First-principles data

Ni2IrSi [Fmmm, orthorhombic]
functional: r2SCAN
⟨q_Bader⟩(Ni): 0.02 e
⟨q_Bader⟩(Ir): -1.04 e
⟨q_Bader⟩(Si): 1.00 e

W2MnFe3 [R-3m]
functional: r2SCAN
⟨q_Bader⟩(W): 0.19 e
⟨q_Bader⟩(Mn): 0.15 e
⟨q_Bader⟩(Fe): -0.18 e

Rb2Y4Cu4S9 [C2/m]
functional: r2SCAN
⟨q_Bader⟩(Rb): 0.81 e
⟨q_Bader⟩(Y): 2.00 e
⟨q_Bader⟩(Cu): 0.45 e
⟨q_Bader⟩(S): -1.27 e

MnFeCoGe [F-43m]
functional: r2SCAN
⟨q_Bader⟩(Mn): 0.55 e
⟨q_Bader⟩(Fe): -0.15 e
⟨q_Bader⟩(Co): -0.25 e
⟨q_Bader⟩(Ge): -0.15 e

Zr3MnPd12 [P4/mmm, tetragonal]
functional: r2SCAN
⟨q_Bader⟩(Zr): 1.81 e
⟨q_Bader⟩(Mn): 0.93 e
⟨q_Bader⟩(Pd): -0.53 e

SrCaPd2In4 [Amm2, orthorhombic]
functional: r2SCAN
⟨q_Bader⟩(Sr): 1.34 e
⟨q_Bader⟩(Ca): 1.39 e
⟨q_Bader⟩(Pd): -1.11 e
⟨q_Bader⟩(In): -0.13 e

SrUO4 [R-3m, rhombohedral]
functional: r2SCAN
⟨q_Bader⟩(Sr): 1.64 e
⟨q_Bader⟩(U): 2.99 e
⟨q_Bader⟩(O): -1.16 e

H2PoCl6 [C2/c]
functional: r2SCAN+rVV10
⟨q_Bader⟩(H): 0.35 e
⟨q_Bader⟩(Po): 1.99 e
⟨q_Bader⟩(Cl): -0.45 e

LaMnNiP2 [I-4m2, tetragonal]
functional: r2SCAN
⟨q_Bader⟩(La): 1.58 e
⟨q_Bader⟩(Mn): 0.80 e
⟨q_Bader⟩(Ni): 0.00 e
⟨q_Bader⟩(P): -1.19 e

Mg2CoRuAs2 [Ibam]
functional: r2SCAN
⟨q_Bader⟩(Mg): 1.61 e
⟨q_Bader⟩(Co): -0.20 e
⟨q_Bader⟩(Ru): -0.71 e
⟨q_Bader⟩(As): -1.15 e

Au6GaAl2 [C2/c, monoclinic]
functional: r2SCAN
⟨q_Bader⟩(Au): -0.77 e
⟨q_Bader⟩(Ga): 0.73 e
⟨q_Bader⟩(Al): 1.95 e

NiRhZnGa [F-43m]
functional: r2SCAN
⟨q_Bader⟩(Ni): -0.14 e
⟨q_Bader⟩(Rh): -0.76 e
⟨q_Bader⟩(Zn): 0.41 e
⟨q_Bader⟩(Ga): 0.49 e

MgTiSiO5 [P1]
functional: r2SCAN
⟨q_Bader⟩(Mg): 1.78 e
⟨q_Bader⟩(Ti): 2.40 e
⟨q_Bader⟩(Si): 3.31 e
⟨q_Bader⟩(O): -1.50 e

CoNiPdPt [I-4m2, tetragonal]
functional: r2SCAN
⟨q_Bader⟩(Co): 0.59 e
⟨q_Bader⟩(Ni): 0.29 e
⟨q_Bader⟩(Pd): -0.24 e
⟨q_Bader⟩(Pt): -0.65 e

Ca3Cu4Sn7 [C2/m, monoclinic]
functional: r2SCAN
⟨q_Bader⟩(Ca): 1.38 e
⟨q_Bader⟩(Cu): -0.47 e
⟨q_Bader⟩(Sn): -0.32 e

Ni3IrTe8 [C2/m]
functional: r2SCAN+rVV10
⟨q_Bader⟩(Ni): 0.07 e
⟨q_Bader⟩(Ir): -0.42 e
⟨q_Bader⟩(Te): 0.02 e

La2Cu2Ga [Immm, orthorhombic]
functional: r2SCAN
⟨q_Bader⟩(La): 1.19 e
⟨q_Bader⟩(Cu): -0.76 e
⟨q_Bader⟩(Ga): -0.85 e

YNb2Ru5B2 [Cmmm]
functional: r2SCAN
⟨q_Bader⟩(Y): 1.62 e
⟨q_Bader⟩(Nb): 1.31 e
⟨q_Bader⟩(Ru): -0.71 e
⟨q_Bader⟩(B): -0.33 e

MgAg3Ga2 [Cmmm, orthorhombic]
functional: r2SCAN
⟨q_Bader⟩(Mg): 1.59 e
⟨q_Bader⟩(Ag): -0.44 e
⟨q_Bader⟩(Ga): -0.13 e

Sc4MgHf [P4/mmm, tetragonal]
functional: r2SCAN
⟨q_Bader⟩(Sc): 0.55 e
⟨q_Bader⟩(Mg): -0.77 e
⟨q_Bader⟩(Hf): -1.45 e

SrSc2Te4 [Cmcm]
functional: r2SCAN+rVV10
⟨q_Bader⟩(Sr): 1.48 e
⟨q_Bader⟩(Sc): 1.70 e
⟨q_Bader⟩(Te): -1.22 e

C2H6N8O4 [P-1, triclinic]
functional: r2SCAN+rVV10
⟨q_Bader⟩(C): 0.99 e
⟨q_Bader⟩(H): 0.33 e
⟨q_Bader⟩(O): -0.51 e
⟨q_Bader⟩(N): -0.24 e

NaPbMoF6 [P-31c]
functional: r2SCAN+U
⟨q_Bader⟩(Na): 0.90 e
⟨q_Bader⟩(Pb): 1.66 e
⟨q_Bader⟩(Mo): 2.16 e
⟨q_Bader⟩(F): -0.79 e

CuAg8In2 [C2/m, monoclinic]
functional: r2SCAN
⟨q_Bader⟩(Cu): 0.12 e
⟨q_Bader⟩(Ag): -0.11 e
⟨q_Bader⟩(In): 0.37 e

C22H20N6NiS4 [P-1, triclinic]
functional: r2SCAN+rVV10
⟨q_Bader⟩(Ni): 0.53 e
⟨q_Bader⟩(C): 0.27 e
⟨q_Bader⟩(N): -1.31 e
⟨q_Bader⟩(H): 0.10 e
⟨q_Bader⟩(S): -0.14 e

YSn2Bi [P4/mmm, tetragonal]
functional: r2SCAN+rVV10
⟨q_Bader⟩(Y): 1.60 e
⟨q_Bader⟩(Sn): -0.44 e
⟨q_Bader⟩(Bi): -0.72 e

FeB [I4_1/amd, tetragonal]
functional: r2SCAN
⟨q_Bader⟩(Fe): 0.56 e
⟨q_Bader⟩(B): -0.56 e

Ca2MgPN [P4/mmm, tetragonal]
functional: r2SCAN
⟨q_Bader⟩(Ca): 1.41 e
⟨q_Bader⟩(Mg): 1.61 e
⟨q_Bader⟩(P): -2.18 e
⟨q_Bader⟩(N): -2.25 e

CeIrIn [P-62m, hexagonal]
functional: r2SCAN
⟨q_Bader⟩(Ce): 1.45 e
⟨q_Bader⟩(Ir): -1.63 e
⟨q_Bader⟩(In): 0.18 e

Cd2Zn2TeSe3 [C2, monoclinic]
functional: r2SCAN+rVV10
⟨q_Bader⟩(Cd): 0.75 e
⟨q_Bader⟩(Zn): 0.78 e
⟨q_Bader⟩(Te): -0.60 e
⟨q_Bader⟩(Se): -0.82 e

Gd2Ge2O7 [C2/m, monoclinic]
functional: r2SCAN
⟨q_Bader⟩(Gd): 2.23 e
⟨q_Bader⟩(Ge): 2.51 e
⟨q_Bader⟩(O): -1.36 e

BaCa5Zn4 [P4/mmm, tetragonal]
functional: r2SCAN
⟨q_Bader⟩(Ca): 1.18 e
⟨q_Bader⟩(Zn): -1.45 e